Computed values

Task: estimate the DFT (PBE) result for Ge₃PbSi₂ (C222) ((010) biaxial strain, ε = -1.5%).
Answer: DOS near E_F (about ±0.4 eV) 0.081 states/eV per atom, strain-induced change in total energy 3.794 meV/atom and avg. in-plane stress (+ = tension) -1.583 GPa

Task: estimate the DFT (PBEsol) result for HfSe₄V (Pc) (biaxially strained by +1.5% in the (001) plane, cell otherwise fixed).
Answer: DOS near E_F (about ±0.4 eV) 0.448 states/eV per atom, spin polarization P close to the Fermi level 72.14 %, maximum atom-resolved spin moment 1.361 Bohr magnetons, strain-induced change in total energy 5.335 meV/atom and avg. in-plane stress (+ = tension) 2.609 GPa

Q: What does DFT (PBEsol) give for Hf2TiVO8 (C2/m) (-2.4% biaxial strain in the (001) plane, other dimensions held) (remark: doubtful)?
A: The DOS near E_F (about ±0.4 eV) is 0.271 states/eV per atom and the spin polarization P close to the Fermi level is 96.05 %.

Q: What does PBEsol+D3(BJ) give for SnSiSe4 (P-3m1) (remark: doubtful)?
A: The DOS near E_F (about ±0.4 eV) is 0.329 states/eV per atom.

Task: estimate the DFT (PBEsol) result for Fe7Co5Ni2 (P2/m) (+2% uniaxial strain along [001]).
Answer: DOS near E_F (about ±0.4 eV) 0.890 states/eV per atom, spin polarization P close to the Fermi level -63.44 %, maximum atom-resolved spin moment 2.684 Bohr magnetons, strain-induced change in total energy 1.049 meV/atom and uniaxial stress σ (positive in tension) 1.585 GPa

Task: estimate the r2SCAN+D3(BJ) result for ordered ReSe₀.₅Te₁.₅ (P2₁/m).
Answer: DOS near E_F (about ±0.4 eV) 0.505 states/eV per atom

Q: What does revPBE give for Ir5Ni3Ge4 (Pmm2)?
A: The DOS near E_F (about ±0.4 eV) is 0.584 states/eV per atom.

Q: What does revPBE give for Al₂FeLa₃O₉ (P4/mmm)?
A: The DOS near E_F (about ±0.4 eV) is 0.183 states/eV per atom and the spin polarization P close to the Fermi level is -59.93 %.

Q: What does PBEsol+D3 give for Au₄Cd₆Rb (P6̄m2)?
A: The DOS near E_F (about ±0.4 eV) is 0.364 states/eV per atom.

Q: What does DFT (PBE) give for HfN₂W (P6̄)?
A: The DOS near E_F (about ±0.4 eV) is 0.160 states/eV per atom.

Q: What does DFT (LDA) give for Cl₂LiN₂Sc (P2₁/c)?
A: The DOS near E_F (about ±0.4 eV) is 0.351 states/eV per atom.

Q: What does DFT (PBE) give for scheelite-type potassium tetraoxoruthenate(VII) (remark: doubtful: the average over energy may be far from the value at the Fermi level itself, and can even change the other way)?
A: The DOS near E_F (about ±0.4 eV) is 0.540 states/eV per atom and the spin polarization P close to the Fermi level is 54.06 %.